Relaxed structures from a DFT study of iPrOH adsorbed on hydroxylated wurtzite ZnO(0001), with 5.6 bridging OH per nm²

They can include metastable forms and reference structures, such as a clean host or a free molecule. Learned potentials proposed many of the starting structures, and made any amorphous part.

A slab (C3H20O55Zn48), relaxed in r2SCAN+rVV10 with the first 54 atoms held:
126
Lattice="11.174 0 0 -5.587 9.677 0 0 0 33" pbc="T T F"
H 0.863 1.576 5
H 6.45 1.576 5
H 0.863 4.802 5
H 6.45 4.801 5
H 0.863 8.027 5
H 6.45 8.027 5
O 0.86 1.577 5.964
O 6.447 1.577 5.964
O 3.672 3.197 5.997
O 9.259 3.197 5.997
O 0.86 4.803 5.964
O 6.447 4.803 5.964
O -1.915 6.423 5.997
O 3.672 6.423 5.997
O 0.86 8.028 5.964
O 6.447 8.029 5.964
O -1.915 9.648 5.997
O 3.672 9.649 5.997
Zn 4.475 1.585 6.592
Zn 10.062 1.585 6.592
Zn 1.898 3.19 6.626
Zn 7.486 3.19 6.626
Zn -1.112 4.81 6.592
Zn 4.475 4.81 6.592
Zn -3.688 6.416 6.626
Zn 1.899 6.416 6.626
Zn -1.112 8.036 6.592
Zn 4.475 8.036 6.592
Zn -3.688 9.642 6.626
Zn 1.898 9.642 6.626
O 4.606 1.587 8.586
O 10.193 1.587 8.586
O 1.752 3.179 8.559
O 7.339 3.179 8.559
O -0.981 4.812 8.586
O 4.606 4.812 8.586
O 1.752 6.405 8.559
O 7.339 6.405 8.559
O -0.981 8.038 8.586
O 4.606 8.038 8.586
O -3.836 9.63 8.559
O 1.752 9.63 8.559
Zn 3.638 3.2 9.166
Zn 9.225 3.2 9.166
Zn -1.949 6.425 9.166
Zn 3.638 6.425 9.166
Zn -1.949 9.651 9.166
Zn 3.638 9.651 9.166
Zn 0.864 1.565 9.272
Zn 6.451 1.565 9.272
Zn 0.864 4.791 9.272
Zn 6.451 4.79 9.272
Zn 0.864 8.016 9.272
Zn 6.451 8.016 9.272
O 3.598 3.219 11.112
O -1.948 6.372 11.133
O 3.613 6.434 11.118
O -2.004 9.658 11.143
O 0.888 1.556 11.239
O 6.409 1.601 11.215
O 9.204 3.183 11.151
O 0.898 4.831 11.21
O 6.469 4.791 11.206
O 0.852 8.047 11.197
O 3.601 9.645 11.188
O 6.472 7.994 11.252
Zn 4.559 4.814 11.725
Zn -1.049 8.027 11.688
Zn 4.509 1.618 11.767
Zn 10.173 1.597 11.75
Zn -0.98 4.777 11.778
Zn 4.566 7.997 11.756
Zn 1.798 3.214 11.903
Zn 7.365 3.185 11.911
Zn 7.417 6.361 11.9
Zn 1.801 6.455 11.9
Zn -3.804 9.614 11.944
Zn 1.709 9.665 11.864
O 4.593 4.87 13.632
O -1.102 8.024 13.612
O 10.19 1.537 13.745
O 4.392 1.671 13.698
O -0.882 4.689 13.725
O 4.551 8.034 13.742
O 1.769 3.226 13.843
O 1.827 6.634 13.831
O 7.276 0.053 13.862
O 7.373 3.156 13.875
O 7.518 6.283 13.884
O -3.833 9.528 13.992
Zn 3.573 9.631 13.971
Zn 9.248 3.173 14.339
Zn -1.754 6.331 14.331
Zn -1.885 9.649 14.328
Zn 0.874 1.589 14.447
Zn 6.396 7.831 14.414
Zn 3.654 3.367 14.507
Zn 3.685 6.359 14.534
Zn 0.656 8.091 14.537
Zn 6.185 1.638 14.563
Zn 6.325 4.766 14.552
Zn 0.958 4.97 14.573
O 5.434 3.222 15.738
O -0.22 6.431 15.695
O 5.529 6.515 15.727
O -0.302 9.643 15.687
O 2.703 4.874 15.764
H 8.17 0.822 16.178
O -1.536 3.117 16.317
O 0.61 1.938 16.368
H -0.564 2.608 16.402
H 1.3 2.547 16.648
H -0.35 6.351 16.643
H -0.42 9.602 16.64
H 5.337 3.244 16.694
H 2.758 4.976 16.718
H 5.561 6.584 16.684
H 7.76 3.063 17.086
C 8.595 1.086 17.152
H 9.575 0.611 17.252
C 8.732 2.596 17.29
H 7.927 0.679 17.916
C 9.213 2.995 18.675
H -1.862 4.08 18.742
H -0.986 2.544 18.872
H 8.516 2.66 19.446

A slab (C3H20O55Zn48), relaxed in r2SCAN+rVV10 with the first 54 atoms held:
126
Lattice="11.174 0 0 -5.587 9.677 0 0 0 33" pbc="T T F"
H 0.863 1.576 5
H 6.45 1.576 5
H 0.863 4.802 5
H 6.45 4.801 5
H 0.863 8.027 5
H 6.45 8.027 5
O 0.86 1.577 5.964
O 6.447 1.577 5.964
O 3.672 3.197 5.997
O 9.259 3.197 5.997
O 0.86 4.803 5.964
O 6.447 4.803 5.964
O -1.915 6.423 5.997
O 3.672 6.423 5.997
O 0.86 8.028 5.964
O 6.447 8.029 5.964
O -1.915 9.648 5.997
O 3.672 9.649 5.997
Zn 4.475 1.585 6.592
Zn 10.062 1.585 6.592
Zn 1.898 3.19 6.626
Zn 7.486 3.19 6.626
Zn -1.112 4.81 6.592
Zn 4.475 4.81 6.592
Zn -3.688 6.416 6.626
Zn 1.899 6.416 6.626
Zn -1.112 8.036 6.592
Zn 4.475 8.036 6.592
Zn -3.688 9.642 6.626
Zn 1.898 9.642 6.626
O 4.606 1.587 8.586
O 10.193 1.587 8.586
O 1.752 3.179 8.559
O 7.339 3.179 8.559
O -0.981 4.812 8.586
O 4.606 4.812 8.586
O 1.752 6.405 8.559
O 7.339 6.405 8.559
O -0.981 8.038 8.586
O 4.606 8.038 8.586
O -3.836 9.63 8.559
O 1.752 9.63 8.559
Zn 3.638 3.2 9.166
Zn 9.225 3.2 9.166
Zn -1.949 6.425 9.166
Zn 3.638 6.425 9.166
Zn -1.949 9.651 9.166
Zn 3.638 9.651 9.166
Zn 0.864 1.565 9.272
Zn 6.451 1.565 9.272
Zn 0.864 4.791 9.272
Zn 6.451 4.79 9.272
Zn 0.864 8.016 9.272
Zn 6.451 8.016 9.272
O 3.595 3.217 11.116
O -1.95 6.383 11.133
O 3.617 6.441 11.117
O -2.004 9.66 11.138
O 0.892 1.555 11.237
O 6.409 1.572 11.219
O 9.212 3.177 11.184
O 0.907 4.828 11.214
O 6.459 4.802 11.201
O 6.455 7.994 11.246
O 0.866 8.063 11.202
O 3.592 9.635 11.154
Zn 10.175 1.53 11.737
Zn -0.966 4.805 11.748
Zn 4.547 4.822 11.729
Zn -1.035 8.041 11.679
Zn 4.508 1.613 11.772
Zn 4.543 8.019 11.795
Zn 1.798 3.205 11.915
Zn 7.32 3.18 11.858
Zn 7.407 6.375 11.897
Zn 1.809 6.466 11.891
Zn -3.803 9.601 11.933
Zn 1.76 9.661 11.93
O 4.588 4.864 13.634
O -1.097 8.032 13.601
O 10.195 1.52 13.729
O 4.386 1.675 13.703
O -0.879 4.708 13.734
O 4.531 8.045 13.747
O 7.364 3.167 13.845
O 1.819 6.627 13.823
O 7.299 0.061 13.909
O 1.749 3.217 13.867
O 7.518 6.285 13.874
Zn 9.245 3.15 13.956
O -3.828 9.508 13.963
Zn -1.768 6.358 14.329
Zn -1.899 9.649 14.339
Zn 0.889 1.571 14.434
Zn 6.372 7.834 14.413
Zn 3.592 9.628 14.368
Zn 3.654 3.366 14.524
Zn 3.695 6.377 14.522
Zn 0.659 8.097 14.508
Zn 6.186 1.624 14.56
Zn 6.321 4.776 14.562
Zn 0.979 4.979 14.576
O 5.467 3.205 15.73
O 2.725 4.89 15.75
O -0.236 6.413 15.697
O 5.562 6.484 15.726
O -0.347 9.625 15.701
O 9.761 0.098 16.291
H 10.654 0.744 16.407
O 0.624 1.414 16.378
H 5.422 3.208 16.689
H 2.783 4.923 16.708
H -0.335 6.478 16.651
H 5.594 6.593 16.68
H 1.876 8.433 16.68
H -0.494 9.604 16.65
H 0.57 2.271 16.809
H 7.416 1.267 16.934
H 3.284 7.51 17.237
C 2.641 8.363 17.461
C 3.45 9.645 17.505
C 8.16 1.191 17.733
H 8.763 2.102 17.73
H 4.188 9.576 18.318
H 2.13 8.183 18.41
H 7.632 1.13 18.688

A slab (C3H20O55Zn48), relaxed in r2SCAN+rVV10 with the first 54 atoms held:
126
Lattice="11.174 0 0 -5.587 9.677 0 0 0 33" pbc="T T F"
H 0.863 1.576 5
H 6.45 1.576 5
H 0.863 4.802 5
H 6.45 4.801 5
H 0.863 8.027 5
H 6.45 8.027 5
O 0.86 1.577 5.964
O 6.447 1.577 5.964
O 3.672 3.197 5.997
O 9.259 3.197 5.997
O 0.86 4.803 5.964
O 6.447 4.803 5.964
O -1.915 6.423 5.997
O 3.672 6.423 5.997
O 0.86 8.028 5.964
O 6.447 8.029 5.964
O -1.915 9.648 5.997
O 3.672 9.649 5.997
Zn 4.475 1.585 6.592
Zn 10.062 1.585 6.592
Zn 1.898 3.19 6.626
Zn 7.486 3.19 6.626
Zn -1.112 4.81 6.592
Zn 4.475 4.81 6.592
Zn -3.688 6.416 6.626
Zn 1.899 6.416 6.626
Zn -1.112 8.036 6.592
Zn 4.475 8.036 6.592
Zn -3.688 9.642 6.626
Zn 1.898 9.642 6.626
O 4.606 1.587 8.586
O 10.193 1.587 8.586
O 1.752 3.179 8.559
O 7.339 3.179 8.559
O -0.981 4.812 8.586
O 4.606 4.812 8.586
O 1.752 6.405 8.559
O 7.339 6.405 8.559
O -0.981 8.038 8.586
O 4.606 8.038 8.586
O -3.836 9.63 8.559
O 1.752 9.63 8.559
Zn 3.638 3.2 9.166
Zn 9.225 3.2 9.166
Zn -1.949 6.425 9.166
Zn 3.638 6.425 9.166
Zn -1.949 9.651 9.166
Zn 3.638 9.651 9.166
Zn 0.864 1.565 9.272
Zn 6.451 1.565 9.272
Zn 0.864 4.791 9.272
Zn 6.451 4.79 9.272
Zn 0.864 8.016 9.272
Zn 6.451 8.016 9.272
O 3.602 3.218 11.107
O 9.207 3.183 11.148
O -1.951 6.372 11.132
O 3.612 6.436 11.119
O -2.001 9.655 11.141
O 0.883 1.552 11.243
O 6.415 1.604 11.217
O 0.893 4.839 11.208
O 6.472 4.785 11.209
O 0.855 8.047 11.199
O 3.6 9.653 11.19
O 6.469 7.989 11.251
Zn 4.561 4.816 11.718
Zn -1.046 8.023 11.689
Zn 4.514 1.617 11.76
Zn 10.166 1.605 11.767
Zn -0.985 4.775 11.785
Zn 4.56 8.004 11.755
Zn 1.799 3.221 11.88
Zn 7.379 3.183 11.926
Zn 7.417 6.357 11.9
Zn 1.801 6.456 11.908
Zn -3.8 9.606 11.93
Zn 1.71 9.665 11.867
O 4.581 4.867 13.626
O -1.103 8.019 13.61
O 4.388 1.664 13.688
O -0.892 4.693 13.724
O 4.54 8.047 13.738
O 10.189 1.548 13.77
O 1.767 3.23 13.817
O 1.829 6.63 13.843
O 7.271 0.05 13.869
O 7.393 3.154 13.888
O 7.506 6.282 13.889
O -3.832 9.515 13.986
Zn 3.563 9.646 13.984
Zn -1.764 6.33 14.336
Zn -1.883 9.643 14.327
Zn 0.89 1.579 14.359
Zn 6.378 7.822 14.405
Zn 9.255 3.188 14.451
Zn 3.648 3.358 14.499
Zn 6.317 4.755 14.534
Zn 3.676 6.353 14.525
Zn 6.184 1.636 14.557
Zn 0.931 4.972 14.574
Zn 0.651 8.091 14.551
O 5.403 3.216 15.716
O -0.226 6.455 15.695
O 5.478 6.508 15.716
O -0.312 9.649 15.687
O 2.64 4.793 15.784
O 0.848 2.03 16.347
O -1.299 3.194 16.313
H -0.118 2.54 16.395
H 1.497 2.743 16.427
H 7.609 1.739 16.596
H -0.342 6.351 16.642
H -0.427 9.617 16.64
H 5.347 3.232 16.674
H 2.725 4.969 16.725
H 5.521 6.554 16.675
H 7.486 4.297 16.813
H 9.005 0.882 17.281
C 8.32 1.72 17.43
C 9.097 3.031 17.474
C 8.18 4.231 17.658
H -2.41 5.153 17.693
H -1.389 2.988 18.335
H 7.755 1.546 18.35
H 7.59 4.155 18.576

A slab (C3H20O55Zn48), relaxed in r2SCAN+rVV10 with the first 54 atoms held:
126
Lattice="11.174 0 0 -5.587 9.677 0 0 0 33" pbc="T T F"
H 0.863 1.576 5
H 6.45 1.576 5
H 0.863 4.802 5
H 6.45 4.801 5
H 0.863 8.027 5
H 6.45 8.027 5
O 0.86 1.577 5.964
O 6.447 1.577 5.964
O 3.672 3.197 5.997
O 9.259 3.197 5.997
O 0.86 4.803 5.964
O 6.447 4.803 5.964
O -1.915 6.423 5.997
O 3.672 6.423 5.997
O 0.86 8.028 5.964
O 6.447 8.029 5.964
O -1.915 9.648 5.997
O 3.672 9.649 5.997
Zn 4.475 1.585 6.592
Zn 10.062 1.585 6.592
Zn 1.898 3.19 6.626
Zn 7.486 3.19 6.626
Zn -1.112 4.81 6.592
Zn 4.475 4.81 6.592
Zn -3.688 6.416 6.626
Zn 1.899 6.416 6.626
Zn -1.112 8.036 6.592
Zn 4.475 8.036 6.592
Zn -3.688 9.642 6.626
Zn 1.898 9.642 6.626
O 4.606 1.587 8.586
O 10.193 1.587 8.586
O 1.752 3.179 8.559
O 7.339 3.179 8.559
O -0.981 4.812 8.586
O 4.606 4.812 8.586
O 1.752 6.405 8.559
O 7.339 6.405 8.559
O -0.981 8.038 8.586
O 4.606 8.038 8.586
O -3.836 9.63 8.559
O 1.752 9.63 8.559
Zn 3.638 3.2 9.166
Zn 9.225 3.2 9.166
Zn -1.949 6.425 9.166
Zn 3.638 6.425 9.166
Zn -1.949 9.651 9.166
Zn 3.638 9.651 9.166
Zn 0.864 1.565 9.272
Zn 6.451 1.565 9.272
Zn 0.864 4.791 9.272
Zn 6.451 4.79 9.272
Zn 0.864 8.016 9.272
Zn 6.451 8.016 9.272
O 3.624 3.151 11.139
O 9.172 3.23 11.136
O 3.559 6.408 11.139
O -1.992 6.452 11.146
O -1.979 9.627 11.147
O 3.643 9.664 11.1
O 0.892 1.574 11.209
O 6.452 1.607 11.215
O 6.458 4.778 11.223
O 0.875 8.013 11.238
O 6.45 8.013 11.206
O 0.892 4.793 11.257
Zn 10.156 1.616 11.675
Zn -1.034 4.836 11.707
Zn 4.548 4.797 11.689
Zn 4.546 8.023 11.682
Zn 4.571 1.542 11.79
Zn -1.021 8.041 11.8
Zn 1.811 9.666 11.812
Zn 1.818 3.157 11.912
Zn 7.345 6.402 11.904
Zn -3.811 9.622 11.902
Zn 7.371 3.183 11.982
Zn 1.77 6.42 11.984
O 10.167 1.693 13.595
O 4.478 4.795 13.618
O 4.483 8.027 13.602
O 7.519 0.059 13.731
O 4.576 1.462 13.742
O -1.027 4.923 13.658
O -0.975 8.035 13.767
O 1.866 3.11 13.92
O 7.286 6.392 13.877
O -3.875 9.597 13.862
O 7.411 3.197 13.984
O 1.731 6.424 14.075
Zn 9.355 0.042 14.264
Zn 3.777 3.131 14.348
Zn -1.849 3.271 14.337
Zn 3.7 6.421 14.342
Zn -1.99 6.467 14.305
Zn 0.772 4.69 14.407
Zn -1.994 9.601 14.427
Zn 0.711 1.546 14.535
Zn 6.231 8.017 14.53
Zn 0.866 8.24 14.484
Zn 6.239 4.788 14.551
Zn 6.376 1.523 14.663
O 10.848 0.043 15.661
O 5.314 3.247 15.715
O -0.233 3.353 15.68
O 5.281 6.459 15.713
O 0.651 9.603 15.93
O -2.02 6.684 16.342
H -2.074 7.749 16.445
O -2.1 9.156 16.351
H -0.201 9.519 16.387
H 10.662 0.112 16.601
H -0.334 3.506 16.624
H 2.006 0.865 16.719
H 5.198 3.346 16.663
H -2.855 6.351 16.687
H 5.107 6.517 16.657
C 2.698 0.2 17.272
H 4.205 1.71 17.527
H -4.375 8.319 17.452
C -3.737 8.923 18.103
C 3.587 1.066 18.154
H 4.253 0.435 18.748
H -3.09 8.258 18.682
H 2.997 1.689 18.831
H -4.377 9.466 18.803

A slab (C3H20O55Zn48), relaxed in r2SCAN+rVV10 with the first 54 atoms held:
126
Lattice="11.174 0 0 -5.587 9.677 0 0 0 33" pbc="T T F"
H 0.863 1.576 5
H 6.45 1.576 5
H 0.863 4.802 5
H 6.45 4.801 5
H 0.863 8.027 5
H 6.45 8.027 5
O 0.86 1.577 5.964
O 6.447 1.577 5.964
O 3.672 3.197 5.997
O 9.259 3.197 5.997
O 0.86 4.803 5.964
O 6.447 4.803 5.964
O -1.915 6.423 5.997
O 3.672 6.423 5.997
O 0.86 8.028 5.964
O 6.447 8.029 5.964
O -1.915 9.648 5.997
O 3.672 9.649 5.997
Zn 4.475 1.585 6.592
Zn 10.062 1.585 6.592
Zn 1.898 3.19 6.626
Zn 7.486 3.19 6.626
Zn -1.112 4.81 6.592
Zn 4.475 4.81 6.592
Zn -3.688 6.416 6.626
Zn 1.899 6.416 6.626
Zn -1.112 8.036 6.592
Zn 4.475 8.036 6.592
Zn -3.688 9.642 6.626
Zn 1.898 9.642 6.626
O 4.606 1.587 8.586
O 10.193 1.587 8.586
O 1.752 3.179 8.559
O 7.339 3.179 8.559
O -0.981 4.812 8.586
O 4.606 4.812 8.586
O 1.752 6.405 8.559
O 7.339 6.405 8.559
O -0.981 8.038 8.586
O 4.606 8.038 8.586
O -3.836 9.63 8.559
O 1.752 9.63 8.559
Zn 3.638 3.2 9.166
Zn 9.225 3.2 9.166
Zn -1.949 6.425 9.166
Zn 3.638 6.425 9.166
Zn -1.949 9.651 9.166
Zn 3.638 9.651 9.166
Zn 0.864 1.565 9.272
Zn 6.451 1.565 9.272
Zn 0.864 4.791 9.272
Zn 6.451 4.79 9.272
Zn 0.864 8.016 9.272
Zn 6.451 8.016 9.272
O 9.175 0.014 11.134
O 3.583 3.226 11.137
O 9.213 3.164 11.125
O -2.008 6.423 11.115
O 3.581 6.441 11.135
O -2.002 9.658 11.126
O 6.442 1.568 11.215
O 0.896 4.809 11.221
O 6.472 4.764 11.241
O 0.88 8.003 11.216
O 6.466 7.998 11.235
O 0.893 1.575 11.25
Zn 4.537 1.603 11.695
Zn -1.021 4.806 11.66
Zn 4.55 4.836 11.7
Zn -1.031 8.035 11.671
Zn 4.538 8.064 11.672
Zn 10.168 1.582 11.802
Zn 7.414 3.136 11.908
Zn 7.379 6.379 11.919
Zn -3.804 9.62 11.927
Zn 1.76 9.627 11.907
Zn 1.777 3.209 11.965
Zn 1.775 6.41 11.987
O 4.474 1.65 13.627
O -1.079 4.847 13.557
O 4.565 4.92 13.649
O -1.088 8.057 13.586
O 4.529 8.155 13.596
O 10.217 1.58 13.76
O 7.466 3.072 13.899
O -3.799 9.534 13.945
O 1.709 9.631 13.876
O 1.798 3.248 13.977
O 7.364 6.313 13.966
O 1.796 6.428 13.985
Zn 9.174 0.038 14.321
Zn 3.714 3.297 14.33
Zn -1.873 6.436 14.318
Zn 3.704 6.533 14.347
Zn -1.87 9.666 14.313
Zn -1.807 3.241 14.426
Zn 6.371 4.642 14.37
Zn 6.295 7.923 14.406
Zn 0.877 1.569 14.52
Zn 6.247 1.56 14.547
Zn 0.606 4.856 14.636
Zn 0.647 8.052 14.583
O 5.274 0.047 15.678
O 5.362 3.329 15.655
O -0.368 6.578 15.684
O 5.035 7.045 15.849
O -0.579 3.735 15.9
H -0.223 2.936 16.329
O 3.973 9.487 16.303
O 0.501 1.225 16.413
H 3.184 1.75 16.41
H 4.305 8.559 16.356
H 10.399 0.384 16.453
H 5.326 6.417 16.518
H 5.157 0.02 16.631
H 5.309 3.329 16.615
H -0.46 6.324 16.605
H -3.129 9.009 16.569
H 2.245 3.018 17.231
C 2.605 1.989 17.311
C 1.434 1.026 17.446
C -3.673 9.254 17.49
H -4.523 8.574 17.573
H 3.286 1.921 18.164
H -3.004 9.076 18.337
H 0.928 1.239 18.403

A slab (H12O54Zn48), relaxed in r2SCAN+rVV10 with the first 54 atoms held:
114
Lattice="11.174 0 0 -5.587 9.677 0 0 0 29" pbc="T T F"
H 0.863 1.576 5
H 6.45 1.576 5
H 0.863 4.802 5
H 6.45 4.801 5
H 0.863 8.027 5
H 6.45 8.027 5
O 0.86 1.577 5.964
O 6.447 1.577 5.964
O 3.672 3.197 5.997
O 9.259 3.197 5.997
O 0.86 4.803 5.964
O 6.447 4.803 5.964
O -1.915 6.423 5.997
O 3.672 6.423 5.997
O 0.86 8.028 5.964
O 6.447 8.029 5.964
O -1.915 9.648 5.997
O 3.672 9.649 5.997
Zn 4.475 1.585 6.592
Zn 10.062 1.585 6.592
Zn 1.898 3.19 6.626
Zn 7.486 3.19 6.626
Zn -1.112 4.81 6.592
Zn 4.475 4.81 6.592
Zn -3.688 6.416 6.626
Zn 1.899 6.416 6.626
Zn -1.112 8.036 6.592
Zn 4.475 8.036 6.592
Zn -3.688 9.642 6.626
Zn 1.898 9.642 6.626
O 4.606 1.587 8.586
O 10.193 1.587 8.586
O 1.752 3.179 8.559
O 7.339 3.179 8.559
O -0.981 4.812 8.586
O 4.606 4.812 8.586
O 1.752 6.405 8.559
O 7.339 6.405 8.559
O -0.981 8.038 8.586
O 4.606 8.038 8.586
O -3.836 9.63 8.559
O 1.752 9.63 8.559
Zn 3.638 3.2 9.166
Zn 9.225 3.2 9.166
Zn -1.949 6.425 9.166
Zn 3.638 6.425 9.166
Zn -1.949 9.651 9.166
Zn 3.638 9.651 9.166
Zn 0.864 1.565 9.272
Zn 6.451 1.565 9.272
Zn 0.864 4.791 9.272
Zn 6.451 4.79 9.272
Zn 0.864 8.016 9.272
Zn 6.451 8.016 9.272
O 3.6 3.218 11.114
O 9.204 3.197 11.136
O -1.949 6.375 11.134
O 3.616 6.418 11.119
O 0.894 1.558 11.228
O 6.423 1.621 11.224
O 0.898 4.825 11.213
O 6.483 4.778 11.215
O 0.836 8.04 11.199
O 3.571 9.604 11.159
O -2.016 9.671 11.153
O 6.479 8.012 11.26
Zn 10.152 1.572 11.64
Zn 4.572 4.806 11.73
Zn -1.064 8.035 11.694
Zn 4.569 7.984 11.75
Zn 4.519 1.622 11.772
Zn -0.981 4.778 11.783
Zn 1.802 3.208 11.904
Zn 7.412 6.365 11.895
Zn 1.801 6.453 11.899
Zn 1.689 9.663 11.857
Zn 7.398 3.188 11.963
Zn -3.812 9.635 11.979
O 10.139 1.448 13.575
O 4.624 4.854 13.637
O -1.142 8.051 13.618
O 4.424 1.684 13.705
O -0.877 4.706 13.734
O 4.55 8.008 13.735
O 1.824 6.631 13.83
O 7.242 0.038 13.864
O 1.775 3.203 13.854
O 7.492 3.158 13.94
O 7.506 6.308 13.88
Zn 3.53 9.581 13.934
O -3.876 9.605 14.072
Zn 3.685 0.009 14.347
Zn -1.768 6.339 14.317
Zn 0.731 1.662 14.427
Zn -1.78 3.095 14.395
Zn 6.391 7.853 14.426
Zn 3.667 3.362 14.516
Zn 3.699 6.343 14.533
Zn 0.626 8.081 14.534
Zn 6.222 1.647 14.579
Zn 6.363 4.758 14.556
Zn 0.968 4.963 14.559
O 5.47 3.223 15.737
O 2.719 4.879 15.743
O -0.238 6.438 15.704
O 5.544 6.524 15.739
O -0.324 9.646 15.706
O -0.486 2.491 15.847
H -0.136 3.123 16.482
H 5.45 3.235 16.697
H 2.786 4.922 16.7
H -0.352 6.522 16.654
H 5.553 6.592 16.697
H -0.435 9.618 16.66
